1. sphalerite-type CdTe, +1.6% axial strain in the [110] direction: hybrid DFT (HSE06) computed minimum direct band gap 1.445 eV, energy relative to the unstrained structure 1.144 meV atom⁻¹, uniaxial stress σ (positive in tension) 0.648 GPa [measured: unstrained CdTe (sphalerite, F-43m): band gap 1.5 eV (at Γ)]
2. ZnCdSn$_{2}$P$_{2}$As$_{2}$ (C2, No. 5), +3% uniaxial deformation along [001], cell otherwise fixed: optB88-vdW computed band-gap energy 0.00 eV
3. Sc2GaAlN4 (P4/mmm): DFT-PBEsol Debye temperature from elastic constants 860.7 K
4. Cs3Sc2AlSb3H3 (R3): PET-MAD-S 1.6+D3(BJ) (machine-learned potential) bulk modulus B$_{0}$ 25 GPa
5. RuNi (R$\bar{3}$m, No. 166): DFT-PBEsol (remark: without LO-TO splitting) maximum zone-center phonon frequency (no LO-TO splitting) 249 cm⁻¹
6. InGa$_{5}$P$_{3}$Sb$_{3}$ (P3m1, No. 156), under biaxial strain of -3% in the (11$\bar{2}$0) plane: DFT-PBEsol energy relative to the unstrained structure 15.48 meV atom⁻¹, average in-plane stress (σ$_{xx}$ + σ$_{yy}$)/2 (tensile > 0) -3.242 GPa
7. AlIn5N6 (R3): DFT-PBEsol (remark: without LO-TO splitting) maximum zone-center phonon frequency (no LO-TO splitting) 620 cm⁻¹
8. Ta$_{2}$Ti$_{2}$CN$_{3}$ (P3m1, No. 156): DFT-PBEsol bulk modulus B$_{0}$ 296 GPa
9. YZrAl$_{4}$ (F$\bar{4}$3m, No. 216): AM05+U volume per atom 18.5 Å³ per atom
10. Cd$_{2}$Zn$_{3}$Se$_{3}$TeS (Cm, No. 8): hybrid DFT (HSE06) volume per atom 25.7 Å³ per atom
11. Y$_{2}$ZnIn (I4/mmm, No. 139): optB88-vdW density of states within about 0.4 eV of the Fermi energy 0.697 states/eV per atom
12. CuGeNO (Pmmn, No. 59): r²SCANh+SOC volume per atom 10.2 Å³ per atom
13. SrPtTe (I4$_{1}$md, No. 109), with the lattice vectors of BaPtTe: PET-OMat-S (machine-learned potential) lowest ω$_{opt}$(Γ) (< 0 if imaginary) 23.09 cm⁻¹
14. Ca$_{4}$Bi$_{6}$O$_{13}$ (Amm2, No. 38): DFT (r2SCAN) ε$_{s}$ 29.3
15. CuAl$_{3}$P$_{2}$Se$_{2}$ (P$\bar{4}$m2, No. 115), under biaxial strain of +1% in the (001) plane: PET-OMat-S+D3(BJ) (machine-learned potential) volume per atom 20.9 Å³ per atom
16. LiHSe (Cc, No. 9), +0.8% axial strain in the [001] direction: DFT (r2SCAN) lowest ω$_{opt}$(Γ) (< 0 if imaginary) 79.48 cm⁻¹
17. CaAgZn$_{2}$ (R3m, No. 160): PET-MAD-S 1.6 (machine-learned potential) C44 16.80 GPa, Poisson's ratio ν$_{H}$ in the Hill approximation 0.283, polycrystalline longitudinal elastic wave velocity v$_{l}$ 3.571 km/s, v$_{t}$ (polycrystal) 1.964 km/s, Debye temperature from elastic constants 235.8 K
18. MgCd$_{2}$Zn$_{4}$O$_{7}$ (R3m, No. 160): hybrid DFT (HSE06) computed band-gap energy 1.69 eV
19. ordered K0.5Rb1.5PdO2 (Cm, no. 8): DFT (r2SCAN) effective mass of electrons 2.32 m_0
20. MgMnC$_{2}$O$_{6}$ (R$\bar{3}$, No. 148), under biaxial strain of -1% in the (10$\bar{1}$0) plane: PBEsol+DMFT largest screened d-shell local moment in the paramagnetic phase 4.869 μB, largest instantaneous d-shell moment m$_{inst}$ 4.882 μB
21. TiTaAl$_{4}$ (Amm2, No. 38): DFT-PBEsol (remark: without LO-TO splitting) maximum zone-center phonon frequency (no LO-TO splitting) 369 cm⁻¹
22. Mo$_{3}$WO$_{12}$ (P1, No. 1), under biaxial strain of +3% in the (001) plane: vdW-DF2 volume per atom 14.5 Å³ per atom
23. Ti$_{3}$In (Pm$\bar{3}$m, No. 221): hybrid DFT (HSE06) density of states within about 0.2 eV of the Fermi energy 0.720 states/eV per atom
24. Be$_{4}$SeS$_{3}$ (Amm2, No. 38): PET-OMAD-S (machine-learned potential) volume per atom 15.5 Å³ per atom
25. Ga$_{2}$AlSbAs$_{2}$ (Cm, No. 8): r²SCANh computed band-gap energy 1.47 eV
26. Pd$_{4}$Pt (Fmmm, No. 69): hybrid DFT (HSE06) computed band-gap energy 0.00 eV
27. MoN (P63/mmc), -0.5% uniaxial strain along [0001]: HSE12s lowest ω$_{opt}$(Γ) (< 0 if imaginary) 129.3 cm⁻¹
28. YAgS2 (Pmm2), on the lattice of YAgSe2: DFT-PBEsol computed minimum direct band gap 1.179 eV
29. PbMoF$_{6}$ (R$\bar{3}$, No. 148): DFT-PBEsol (remark: doubtful) a-axis length 5.863 Å, c-axis length 15.29 Å
30. Co$_{2}$RuSi$_{2}$ (I4/mmm, No. 139), under biaxial strain of -1% in the (001) plane: r²SCAN+SOC density of states within about 0.2 eV of the Fermi energy 1.121 states/eV per atom
31. In$_{2}$TaNbO$_{8}$ (P2, No. 3): DFT (LDA) orientationally averaged effective hole mass (harmonic average) 1.909 m_0
32. Mg3HgO4 (Cmmm): DFT-PBEsol lowest ω$_{opt}$(Γ) (< 0 if imaginary) 94.90 cm⁻¹